1. Be2VN3 [P1]: r²SCAN average volume per atom 8.7 A^3/atom